diamond cubic Si (Fd-3m), Sb on Si's site next to Se on Si's site, charge 0, spin 1/2, about C3v symmetry, nucleus: Sb with 3 Si at 2.54 to 2.55 Å, part of the defect, 3.94 Å from the atom with the most spin
functional: r²SCAN on HSE06 geometries
remark: probably depends on the cell's size
quadrupole coupling eQVzz/h of ¹²¹Sb: 226 MHz
net spin on the atom (in its Voronoi cell): 0.006 electrons

hexagonal La2O3 (P-3m1, #164), Sb replacing La (SbLa), charge -1, spin 1/2, about Cs symmetry, nucleus: Sb with 3 O at 2.04 to 2.17 Å, part of the defect and with the most spin
functional: r²SCAN on HSE06 geometries
remark: this charge is never the stable one
quadrupole coupling eQVzz/h of ¹²¹Sb: 571 MHz
net spin on the atom (in its Voronoi cell): 0.453 electrons